{"compound": "W3Ta2NbPt6", "space_group": "C2/m", "method": "r2SCAN", "computed Eg [eV]": 0.00}
{"compound": "MgV5Ru6", "system": "thin film exposing the (001) face, roughly 13 Å in thickness, a {110} face of the cubic parent, outermost ruthenium substituted with nickel", "method": "r2SCAN", "N(E) within ~0.2 eV of EF [states/eV per atom]": 0.907, "spin polarisation in the vicinity of the Fermi level [%]": 37.26, "maximum site-projected spin moment [μB]": 2.081}